DFT results

- amorphous In-Ga-Zn oxide (In:Ga:Zn = 3:2:1), O atom (bonded to 2 In and 2 Zn; 2.52 Å from the defect) at an O vacancy holding one H (charge -1; as H on metal; the missing O was bonded to 1 In, 1 Ga and 2 Zn; nearest metals Ga at 1.8 Å, Zn at 2.1 Å, In at 2.4 Å, Zn at 2.7 Å and Ga at 3.2 Å): r²SCAN (remark: not checked against measurements; a learned potential made the glass; it may ionize in a larger cell; metals trap two of the electrons, and in HSE06 such forms are almost never as stable as charge +1; without the cell's charged background, about 0.2 eV higher per unit of positive charge; with the core hole its sign may differ) initial-state O 1s binding-energy shift (relative to its element's mean in the defect-free film) 0.24 eV, initial-state O 1s binding-energy shift (relative to the same atom without the defect) 0.36 eV
- amorphous In-Ga-Zn oxide (In:Ga:Zn = 2:3:1), O atom (bonded to 2 Ga and 1 Zn; 3.09 Å from the defect) at an O vacancy (charge 0; the missing O was bonded to 2 In, 1 Ga and 1 Zn; nearest metals Zn at 1.6 Å, Ga at 1.7 Å, In at 2.4 Å, In at 2.6 Å and In at 3.5 Å): r²SCAN (remark: not checked against measurements; a learned potential made the glass; with the core hole its sign may differ) initial-state O 1s binding-energy shift (relative to its element's mean in the defect-free film) -0.08 eV, initial-state O 1s binding-energy shift (relative to the same atom without the defect) -0.10 eV
- amorphous indium gallium zinc oxide with an atomic ratio of In:Ga:Zn = 2:1:3, O atom (bonded to 1 In, 1 Ga and 2 Zn; 2.64 Å from the defect) at an O vacancy holding one H (charge -1; as H on metal; the missing O was bonded to 2 In and 1 Ga; nearest metals In at 1.9 Å, Ga at 1.9 Å, In at 2.4 Å, Zn at 2.6 Å and Zn at 3.3 Å): r²SCAN (remark: not checked against measurements; a learned potential made the glass; it may ionize in a larger cell; metals trap two of the electrons, and in HSE06 such forms are almost never as stable as charge +1; without the cell's charged background, about 0.2 eV higher per unit of positive charge; with the core hole its sign may differ) initial-state O 1s binding-energy shift (relative to its element's mean in the defect-free film) -0.25 eV, initial-state O 1s binding-energy shift (relative to the same atom without the defect) 0.11 eV
- amorphous indium gallium zinc oxide with an atomic ratio of In:Ga:Zn = 10:1:1, O atom (bonded to 4 In; 3.88 Å from the defect) at an O vacancy (charge +2; the missing O was bonded to 3 In and 1 Ga; nearest metals Ga at 2.2 Å, In at 2.3 Å, In at 2.8 Å and Ga at 3.9 Å): r²SCAN (remark: not checked against measurements; a learned potential made the glass; includes a lasting rearrangement of the glass; without the cell's charged background, about 0.2 eV higher per unit of positive charge; with the core hole its sign may differ) initial-state O 1s binding-energy shift (relative to its element's mean in the defect-free film) 0.27 eV, initial-state O 1s binding-energy shift (relative to the same atom without the defect) 0.16 eV
- a-GaZnO (Ga:Zn = 5:1), O atom (bonded to 3 Ga and 1 Zn; to 3 Ga without the defect; 2.80 Å from the defect) at an O vacancy holding one H (charge -1; as H on metal; the missing O was bonded to 3 Ga; nearest metals Ga at 1.6 Å, Ga at 1.7 Å, Ga at 2.1 Å, Ga at 3.2 Å and Ga at 3.6 Å): r²SCAN (remark: not checked against measurements; a learned potential made the glass; metals trap two of the electrons; without the cell's charged background, about 0.2 eV higher per unit of positive charge; with the core hole its sign may differ) initial-state O 1s binding-energy shift (relative to its element's mean in the defect-free film) -0.03 eV, initial-state O 1s binding-energy shift (relative to the same atom without the defect) 0.09 eV
- a-InGaO (In:Ga = 1:5), O atom (bonded to 1 In and 2 Ga; 3.76 Å from the defect) at interstitial H (charge +1; as a hydroxyl; nearest metals Ga at 2.4 Å, Ga at 2.5 Å, In at 2.5 Å, Ga at 2.7 Å and Ga at 3.3 Å): r²SCAN (remark: not checked against measurements; a learned potential made the glass; without the cell's charged background, about 0.2 eV higher per unit of positive charge; with the core hole its sign may differ) initial-state O 1s binding-energy shift (relative to its element's mean in the defect-free film) -0.08 eV, initial-state O 1s binding-energy shift (relative to the same atom without the defect) -0.05 eV
- a-InGaO (In:Ga = 3:1), O atom (neighbours Ga at 1.86 Å (which has 4 O), Ga at 1.94 Å (5 O), In at 2.23 Å (3 O); 2.61 Å from the defect) at an O vacancy with one H 2.6 Å away (charge -1; as H on metal; the missing O was bonded to 3 In; the metals nearest to the vacant site are In at 1.6 Å, In at 2.2 Å, In at 2.5 Å, In at 2.8 Å and Ga at 3.0 Å): r²SCAN (remark: not checked against measurements; a learned potential made the glass; it may ionize in a larger cell; metals trap two of the electrons, and in HSE06 such forms are almost never as stable as charge +1; without the cell's charged background, about 0.2 eV higher per unit of positive charge; with the core hole its sign may differ) initial-state O 1s binding-energy shift (relative to its element's mean in the defect-free film) 0.13 eV, initial-state O 1s binding-energy shift (relative to the same atom without the defect) -0.47 eV
- amorphous In-Zn oxide (In:Zn = 2:1), O atom (bonded to 1 In and 2 Zn; 1.99 Å from the defect) at interstitial H (charge -1; as a hydroxyl; nearest metals Zn at 2.4 Å, Zn at 2.6 Å, In at 2.7 Å, In at 2.8 Å and In at 2.8 Å): r²SCAN (remark: not checked against measurements; a learned potential made the glass; it may ionize in a larger cell; metals trap two of the electrons, and in HSE06 such forms are almost never as stable as charge +1; without the cell's charged background, about 0.2 eV higher per unit of positive charge; with the core hole its sign may differ) initial-state O 1s binding-energy shift (relative to its element's mean in the defect-free film) -0.06 eV, initial-state O 1s binding-energy shift (relative to the same atom without the defect) 0.23 eV
- a-InZnO (In:Zn = 5:1), O atom (neighbours Zn at 1.99 Å (which has 4 O), In at 2.09 Å (6 O), In at 2.18 Å (5 O), In at 2.41 Å (6 O); 2.6 Å from the defect) at interstitial H (charge -1; as H on metal; nearest metals In at 1.9 Å, In at 2.0 Å, In at 2.9 Å, In at 3.1 Å and In at 3.3 Å): r²SCAN (remark: not checked against measurements; a learned potential made the glass; usually not the lowest form at this charge; includes a lasting rearrangement of the glass; without the cell's charged background, about 0.2 eV higher per unit of positive charge; with the core hole its sign may differ) initial-state O 1s binding-energy shift (relative to its element's mean in the defect-free film) -0.23 eV, initial-state O 1s binding-energy shift (relative to the same atom without the defect) -0.55 eV
- a-InZnO (In:Zn = 1:5), O atom (neighbours Zn at 1.95 Å (which has 4 O), In at 2.11 Å (6 O), In at 2.14 Å (6 O); 3.74 Å from the defect) at an O vacancy with one H 2.7 Å away (charge -1; as H on metal; the missing O was bonded to 4 Zn; the metals nearest to the vacant site are Zn at 1.6 Å, Zn at 1.7 Å, Zn at 1.7 Å, Zn at 2.8 Å and Zn at 3.1 Å): r²SCAN (remark: not checked against measurements; a learned potential made the glass; metals trap two of the electrons, and in HSE06 such forms are almost never as stable as charge +1; without the cell's charged background, about 0.2 eV higher per unit of positive charge; with the core hole its sign may differ) initial-state O 1s binding-energy shift (relative to its element's mean in the defect-free film) -0.36 eV, initial-state O 1s binding-energy shift (relative to the same atom without the defect) -0.67 eV
- amorphous indium gallium zinc oxide with an atomic ratio of In:Ga:Zn = 4:1:1, O atom (bonded to 3 In and 1 Zn; 2.02 Å from the defect) at an O vacancy holding two H (charge +2; as one H on metal and a hydroxyl; the missing O was bonded to 3 In; nearest metals In at 2.1 Å, In at 2.1 Å, In at 2.2 Å, In at 3.0 Å and In at 3.5 Å): r²SCAN (remark: not checked against measurements; a learned potential made the glass; the structure isn't a minimum in HSE06; without the cell's charged background, about 0.2 eV higher per unit of positive charge; with the core hole its sign may differ) initial-state O 1s binding-energy shift (relative to its element's mean in the defect-free film) 0.07 eV, initial-state O 1s binding-energy shift (relative to the same atom without the defect) 0.17 eV
- a-GaZnO (Ga:Zn = 2:1), O atom (bonded to 2 Ga and 1 Zn; 3.51 Å from the defect) at interstitial H (charge +1; as a hydroxyl; nearest metals Ga at 2.4 Å, Ga at 2.6 Å, Zn at 2.6 Å, Ga at 2.6 Å and Zn at 3.2 Å): r²SCAN (remark: not checked against measurements; a learned potential made the glass; without the cell's charged background, about 0.2 eV higher per unit of positive charge; with the core hole its sign may differ) initial-state O 1s binding-energy shift (relative to its element's mean in the defect-free film) -0.29 eV, initial-state O 1s binding-energy shift (relative to the same atom without the defect) 0.09 eV